Computed values

When a Ga atom (bonded to 4 O; 3.92 Å from the defect) at an O vacancy holding one H (charge -1; as H on metal; the missing O was bonded to 1 Ga and 3 Zn; nearest metals Ga at 1.7 Å, Zn at 1.8 Å, Zn at 2.1 Å, Ga at 3.7 Å and In at 3.7 Å) in amorphous InGaZnO4 of low density (4.75 g/cm³) is calculated with LAK on r2SCAN geometries (remark: such values missed their lab check; a learned potential made the glass; it may ionize in a larger cell; metals trap two of the electrons, and in HSE06 such forms are almost never as stable as charge +1), the quadrupole coupling C_Q of ⁷¹Ga is 14.1 MHz. We ran r2SCAN+rVV10 on the etch step (*O)3SiH + H2O(g) → (*O)2SiH(OH) + *OH (H2O breaking the Si-O back bond) on α-cristobalite SiO2(101) with 4.9 single silanols per nm² (1.63 nm² cell) and found that its Bader charge of the reacting Si atom at the transition state is 3.23 e and its Bader charge of the reacting H atom at the transition state is 0.65 e.